Task: estimate the SOGGA result for the (010) In5N2As2Sb surface [#8] (8.0 Å slab) (remark: doubtful: it includes the strain energy of another functional's geometry).
Answer: surface energy per unit area 0.50 J m-2

Task: estimate the HSE06 result for antimony replacing germanium (SbGe) in Y5Ge3 [#193] (1/12 substitution).
Answer: D(E) averaged from about 0.4 eV below to about 0.4 eV above E_F 0.439 states/eV per atom

Q: What does HSE06 give for the (11-20) LaPt2PdSi2 surface [#164] (10.5 Å slab)?
A: The D(E) averaged from about 0.2 eV below to about 0.2 eV above E_F is 0.342 states/eV per atom.

Task: estimate the PBEsol result for LiMnCl3 [#148].
Answer: magnetization M 1.00 μB per atom

Task: estimate the BEEF-vdW result for antimony replacing tantalum (SbTa) in TaS2 [#166] (1/8 substitution).
Answer: D(E) averaged from about 0.4 eV below to about 0.4 eV above E_F 0.430 states/eV per atom

Q: What does BLYP give for the neutral iron self-interstitial (Fe(i)) in CaRuFeP2 [#119] (relative to the pure elements, supercell of 25 atoms) (remark: doubtful: it includes the strain energy of another functional's geometry)?
A: The formation enthalpy is 3.82 eV.

Task: estimate the r2SCAN result for Pd8PtTe6 [P1] (far pair).
Answer: D(E) averaged from about 0.4 eV below to about 0.4 eV above E_F 0.529 states/eV per atom and pair interaction energy (negative = attractive) 0.096 eV

Q: What does optPBE-vdW give for platinum replacing nickel (PtNi) (next to 3 Ge) in ordered LaNiGe0.5Si0.5 [#187] (1/8 substitution)?
A: The substitutional energy is -0.99 eV.

Q: What does r2SCAN give for neutral hydrogen at an interstitial site (H(i)) in LaY4Se5 [#166] (relative to the pure elements, supercell of 30 atoms)?
A: The formation enthalpy is -0.18 eV.

Task: estimate the HSE06 result for the (100) Sr2TiPtO6 surface [#87] (5.5 Å slab).
Answer: IP 5.79 eV

Q: What does PBEsol give for a (100) slab of CaAuGa (approximately 8 Å thick, indexed in the unit cell of the ordered structure)?
A: The vacuum work function is 2.93 eV.

Task: estimate the PET-MAD-S 1.6+D3(BJ) (machine-learned potential) result for a neutral Hg interstitial in MgHg3Zn2Te6 [P3m1] (36-atom cell, from the pure elements).
Answer: formation enthalpy 1.64 eV

Q: What does HSE06 give for Sc4P3S [#65]?
A: The calculated energy band gap is 0.00 eV.

Q: What does evGW0@r2SCAN give for Rb2CaH4 [#139]?
A: The calculated energy band gap is 6.51 eV.

Q: What does MACE-MPA-0 (machine-learned potential) give for iridium replacing aluminum (IrAl) in beta-NiAl (1/16 substitution)?
A: The substitutional energy is 1.17 eV.

Q: What does PBEsol+DMFT give for a neutral selenium monovacancy (v(Se)) (site 6 of 7) in ordered MoVSe3.5Te0.5 [#8] (24-atom simulation cell)?
A: The maximum long-time d-shell magnetic moment in the paramagnetic phase is 0.452 μB and the largest instantaneous d-electron local moment is 1.950 μB.

Q: What does LDA give for the (001) YNi4Sn6 surface [#121] (13.9 Å slab)?
A: The calculated energy band gap is 0.00 eV.

Q: What does MACE-MPA-0 (machine-learned potential) give for the neutral rubidium self-interstitial (Rb(i)) in RbGeO6I [#149] (relative to the pure elements, supercell of 27 atoms)?
A: The formation enthalpy is -2.01 eV.

Q: What does PBEsol give for CsAu2P [#63]?
A: The average volume per atom is 30.7 Å³ per atom.

Q: What does HSE06 give for the (001) surface of CaMnF6 [Fm-3m] (8.1 Å film)?
A: The largest local spin magnetic moment μ_spin is 2.858 μB.

Task: estimate the PBEsol result for germanium replacing indium (GeIn) in Pt8In2P [#65] (1/6 substitution).
Answer: D(E) averaged from about 0.4 eV below to about 0.4 eV above E_F 0.412 states/eV per atom

Task: estimate the WC result for ordered Ta0.5Nb0.5Pd6Zn [#139].
Answer: calculated energy band gap 0.00 eV

Q: What does HSE06 give for a neutral Cu-on-Y antisite in YAgCuIn [F-43m] (32-atom cell)?
A: The D(E) averaged from about 0.4 eV below to about 0.4 eV above E_F is 0.301 states/eV per atom.

Q: What does r2SCAN+D3(BJ) give for the (100) LaIrAl3 surface [#107] (6.4 Å slab)?
A: The vacuum work function is 3.79 eV.

Task: estimate the optB88-vdW result for a neutral rhodium monovacancy (VRh) in HfZr2Rh2NiAl3 [#8] (27-atom simulation cell).
Answer: D(E) averaged from about 0.4 eV below to about 0.4 eV above E_F 0.587 states/eV per atom

Task: estimate the PBEsol result for the (100) CaFe2SiP surface [#107] (7.7 Å slab).
Answer: vacuum work function 3.94 eV

Task: estimate the PBEsol result for K2CdGeSeS3 [#8].
Answer: enthalpy of formation -0.85 eV atom⁻¹

Task: estimate the mBEEF result for ordered In0.25Al0.25Ga0.5Sb0.25As0.75 [#25].
Answer: average volume per atom 25.8 Å³ per atom

Q: What does PBEsol give for ordered In0.5Al0.5P0.75As0.25 [#8]?
A: The calculated max. energy gap near E_F is 1.053 eV and the calculated E_LUMO − E_HOMO is 1.053 eV.

Q: What does PBEsol+SOC give for the (110) MoMnFeAl surface [#216] (4.1 Å slab)?
A: The D(E) averaged from about 0.2 eV below to about 0.2 eV above E_F is 1.170 states/eV per atom, the largest local spin magnetic moment μ_spin is 2.334 μB and the maximum magnitude of the site-projected orbital moment is 0.037 μB.

Task: estimate the HSE06 result for gallium replacing tin (GaSn) in Cs2SnCl2At2 [#139] (1/5 substitution).
Answer: substitutional energy 0.63 eV

Task: estimate the HSE06 result for VNi7 [#38].
Answer: calculated energy band gap 0.00 eV